Simulation summary

Within r²SCAN+rVV10, monoclinic (P21/c) Hf0.5Zr0.5O2 with Sr on 3.12% of the cation sites and compensating vacancies on 1.56% of the O sites (clamped to the polar phase's (001) plane at -2% biaxial strain, in its own lowest orientation, one quasi-random Zr16Hf15SrO63 cell) (remark: not checked against measurements) is found to have a shortest edge of the pseudocubic cell of 4.945 Å, a middle edge of the pseudocubic cell of 5.156 Å and a longest edge of the pseudocubic cell of 5.360 Å.
Within LDA, antipolar orthorhombic (Pbca) ZrO2 with Y on 6.25% of the cation sites and compensating vacancies on 1.56% of the O sites (clamped to the polar phase's (001) plane at -1% biaxial strain, in its own lowest orientation, one quasi-random Zr30Y2O63 cell) (remark: not checked against measurements) is found to have a shortest edge of the pseudocubic cell of 4.981 Å, a middle edge of the pseudocubic cell of 5.086 Å and a longest edge of the pseudocubic cell of 5.168 Å.
Within r²SCAN+rVV10, Hf0.5Zr0.5O2:Ba (3.12 cat%) in the monoclinic P21/c phase with compensating V_O on 1.56% of sites (epitaxially strained to the (001) plane of the polar phase at -3% biaxial strain, in its own lowest-energy orientation, single Zr16Hf15BaO63 SQS) (remark: not checked against measurements) is found to have a shortest edge of the pseudocubic cell of 4.891 Å, a middle edge of the pseudocubic cell of 5.114 Å and a longest edge of the pseudocubic cell of 5.398 Å.
tetragonal (P42/nmc) ZrO2 with Be on 6.25% of the cation sites and compensating vacancies on 3.12% of the O sites (stress-free, one quasi-random Zr30Be2O62 cell) was studied in LDA (remark: not checked against measurements), where its shortest edge of the pseudocubic cell equals 5.024 Å, its middle edge of the pseudocubic cell equals 5.026 Å and its longest edge of the pseudocubic cell equals 5.081 Å.
tetragonal (P42/nmc) HfO2 co-doped with 12.5 at.% In and 12.5 at.% Nb (cation basis) (zero stress, one Hf24In4Nb4O64 special quasirandom structure (SQS)) was studied in LDA (remark: not checked against measurements; the tetragonal cell is distorted, and is tetragonal only on average), where its shortest edge of the pseudocubic cell equals 5.012 Å, its middle edge of the pseudocubic cell equals 5.033 Å and its longest edge of the pseudocubic cell equals 5.144 Å.
Within LDA, antipolar o-Hf0.5Zr0.5O2 (Pbca) with 3.12% Mg cation substitution compensated by 1.56% vacancies on the O sublattice (epitaxially strained to the (001) plane of the polar phase at 0% biaxial strain, in its own lowest-energy orientation, single Zr16Hf15MgO63 SQS) (remark: not checked against measurements) is found to have a shortest edge of the pseudocubic cell of 4.996 Å, a middle edge of the pseudocubic cell of 5.017 Å and a longest edge of the pseudocubic cell of 5.188 Å.
t-phase Hf0.5Zr0.5O2 (space group P42/nmc) with 6.25 cation% Si (epitaxially strained to the (111) plane of the polar phase at +2% biaxial strain, in its own lowest-energy orientation, single Hf15Zr15Si2O64 SQS) was studied in PBEsol (remark: not checked against measurements; the tetragonal cell is distorted, and is tetragonal only on average), where its shortest edge of the pseudocubic cell equals 5.042 Å, its middle edge of the pseudocubic cell equals 5.132 Å and its longest edge of the pseudocubic cell equals 5.201 Å.
Hf0.5Zr0.5O2:Al (6.25 cat%) in the monoclinic P21/c phase with compensating V_O on 1.56% of sites (epitaxially strained to the (111) plane of the polar phase at -2% biaxial strain, in its own lowest-energy orientation, single Hf15Zr15Al2O63 SQS) was studied in r2SCAN (remark: not checked against measurements; the monoclinic phase is strongly distorted), where its shortest edge of the pseudocubic cell equals 5.037 Å, its middle edge of the pseudocubic cell equals 5.163 Å and its longest edge of the pseudocubic cell equals 5.340 Å.
Within PBEsol, the polar o-phase of Hf0.5Zr0.5O2 (Pca2₁) (epitaxially strained to the (111) plane of the polar phase at +1% biaxial strain, in its own lowest-energy orientation, single Hf16Zr16O64 SQS) (remark: not checked against measurements) is found to have a shortest edge of the pseudocubic cell of 5.055 Å, a middle edge of the pseudocubic cell of 5.072 Å and a longest edge of the pseudocubic cell of 5.266 Å.
antipolar HfO2 (orthorhombic, Pbca, No. 61) with cation-site occupancies of 3.12% La and 3.12% Sc and a compensating O-site vacancy fraction of 1.56% (zero stress, one Hf30LaScO63 special quasirandom structure (SQS)) was studied in r²SCAN+rVV10 (remark: not checked against measurements), where its shortest edge of the pseudocubic cell equals 4.998 Å, its middle edge of the pseudocubic cell equals 5.072 Å and its longest edge of the pseudocubic cell equals 5.231 Å.
Hf0.5Zr0.5O2:Ti (6.25 cat%) in the monoclinic P21/c phase (epitaxially strained to the (111) plane of the polar phase at +2% biaxial strain, in its own lowest-energy orientation, single Hf15Zr15Ti2O64 SQS) was studied in LDA (remark: not checked against measurements), where its shortest edge of the pseudocubic cell equals 4.885 Å, its middle edge of the pseudocubic cell equals 5.044 Å and its longest edge of the pseudocubic cell equals 5.262 Å.
Hf0.5Zr0.5O2 in the orthorhombic Pbcn structure with 6.25% C substitution on the cation sublattice (zero stress, one Hf15Zr15C2O64 special quasirandom structure (SQS)) was studied in r2SCAN (remark: not checked against measurements), where its shortest edge of the pseudocubic cell equals 4.896 Å, its middle edge of the pseudocubic cell equals 5.246 Å and its longest edge of the pseudocubic cell equals 5.774 Å.
Within PBEsol, polar orthorhombic (Pca21) Hf0.5Zr0.5O2 with La on 6.25% of the cation sites and compensating vacancies on 1.56% of the O sites (clamped to the polar phase's (001) plane at -3% biaxial strain, in its own lowest orientation, one quasi-random Hf15Zr15La2O63 cell) (remark: not checked against measurements) is found to have a shortest edge of the pseudocubic cell of 4.908 Å, a middle edge of the pseudocubic cell of 5.113 Å and a longest edge of the pseudocubic cell of 5.332 Å.
Within LDA, tetragonal (P42/nmc) ZrO2 with Te on 12.5% of the cation sites (stress-free, one quasi-random Zr28Te4O64 cell) (remark: not checked against measurements; the tetragonal cell is distorted, and is tetragonal only on average; the atoms moved further after the cell was relaxed, which leaves some stress) is found to have a shortest edge of the pseudocubic cell of 5.069 Å, a middle edge of the pseudocubic cell of 5.076 Å and a longest edge of the pseudocubic cell of 5.142 Å.
Within LDA, antipolar o-HfO2 (Pbca) with 3.12% Mg cation substitution compensated by 1.56% vacancies on the O sublattice (epitaxially strained to the (111) plane of the polar phase at +1% biaxial strain, in its own lowest-energy orientation, single Hf31MgO63 SQS) (remark: not checked against measurements) is found to have a shortest edge of the pseudocubic cell of 4.981 Å, a middle edge of the pseudocubic cell of 5.026 Å and a longest edge of the pseudocubic cell of 5.201 Å.
Within LDA, gallium- and fluorine-doped tetragonal ZrO2 (space group P42/nmc) with Ga on 6.25% of the cation sites and F on 3.12% of the anion sites (zero stress, one Zr30Ga2O62F2 special quasirandom structure (SQS)) (remark: not checked against measurements) is found to have a shortest edge of the pseudocubic cell of 5.024 Å, a middle edge of the pseudocubic cell of 5.028 Å and a longest edge of the pseudocubic cell of 5.119 Å.
HfO2:Ti (6.25 cat%) in the monoclinic P21/c phase (epitaxially strained to the (111) plane of the polar phase at 0% biaxial strain, in its own lowest-energy orientation, single Hf30Ti2O64 SQS) was studied in r2SCAN (remark: not checked against measurements; the monoclinic phase is strongly distorted), where its shortest edge of the pseudocubic cell equals 5.043 Å, its middle edge of the pseudocubic cell equals 5.157 Å and its longest edge of the pseudocubic cell equals 5.398 Å.
orthorhombic antipolar Hf0.5Zr0.5O2 (space group No. 61, Pbca) containing titanium on 25% of its cation sites (zero stress, one Hf12Zr12Ti8O64 special quasirandom structure (SQS)) was studied in LDA (remark: not checked against measurements), where its shortest edge of the pseudocubic cell equals 4.886 Å, its middle edge of the pseudocubic cell equals 4.949 Å and its longest edge of the pseudocubic cell equals 5.125 Å.
Within r2SCAN, antipolar o-ZrO2 (Pbca) with 6.25% Al cation substitution compensated by 1.56% vacancies on the O sublattice (epitaxially strained to the (001) plane of the polar phase at +3% biaxial strain, in its own lowest-energy orientation, single Zr30Al2O63 SQS) (remark: not checked against measurements) is found to have a shortest edge of the pseudocubic cell of 4.907 Å, a middle edge of the pseudocubic cell of 5.206 Å and a longest edge of the pseudocubic cell of 5.434 Å.
Within r2SCAN, antipolar o-Hf0.5Zr0.5O2 (Pbca) with 6.25% Y cation substitution compensated by 1.56% vacancies on the O sublattice (epitaxially strained to the (111) plane of the polar phase at -1% biaxial strain, in its own lowest-energy orientation, single Hf15Zr15Y2O63 SQS) (remark: not checked against measurements) is found to have a shortest edge of the pseudocubic cell of 5.027 Å, a middle edge of the pseudocubic cell of 5.092 Å and a longest edge of the pseudocubic cell of 5.244 Å.
antipolar o-ZrO2 (Pbca) with 3.12% Sr cation substitution compensated by 1.56% vacancies on the O sublattice (epitaxially strained to the (111) plane of the polar phase at 0% biaxial strain, in its own lowest-energy orientation, single Zr31SrO63 SQS) was studied in r2SCAN (remark: not checked against measurements), where its shortest edge of the pseudocubic cell equals 5.065 Å, its middle edge of the pseudocubic cell equals 5.126 Å and its longest edge of the pseudocubic cell equals 5.289 Å.
t-phase ZrO2 (space group P42/nmc) with 6.25 cation% Si (epitaxially strained to the (111) plane of the polar phase at +2% biaxial strain, in its own lowest-energy orientation, single Zr30Si2O64 SQS) was studied in PBEsol (remark: not checked against measurements; the tetragonal cell is distorted, and is tetragonal only on average), where its shortest edge of the pseudocubic cell equals 5.064 Å, its middle edge of the pseudocubic cell equals 5.136 Å and its longest edge of the pseudocubic cell equals 5.211 Å.
the P21/c monoclinic phase of Hf0.5Zr0.5O2 with Al dopants on 6.25% of cation sites and Ta co-dopants on 6.25% (epitaxially strained to the (001) plane of the polar phase at -2% biaxial strain, in its own lowest-energy orientation, single Hf14Zr14Al2Ta2O64 SQS) was studied in r²SCAN+rVV10 (remark: not checked against measurements), where its shortest edge of the pseudocubic cell equals 4.898 Å, its middle edge of the pseudocubic cell equals 5.147 Å and its longest edge of the pseudocubic cell equals 5.324 Å.
nonpolar orthorhombic Pbcn HfO2 co-doped with 3.12 cat.% Al and 3.12 cat.% Gd and charge-compensated by vacancies on 1.56% of the oxygen sites (zero stress, one Hf30AlGdO63 special quasirandom structure (SQS)) was studied in r2SCAN (remark: not checked against measurements), where its shortest edge of the pseudocubic cell equals 4.935 Å, its middle edge of the pseudocubic cell equals 5.210 Å and its longest edge of the pseudocubic cell equals 5.695 Å.